With PET-OMAD-S (machine-learned potential), we obtain for ordered Si0.5Ge0.5(11-20) [P-3m1] (5.9 Å film, hydrogen-capped) a surface energy referenced to the bulk and molecular H2 of 0.218 J/m2. With DFT-r2SCAN, we obtain for diamond-cubic Ge(110) (14.3 Å film, hydrogen-capped) a surface energy referenced to the bulk and molecular H2 of 0.337 J/m2.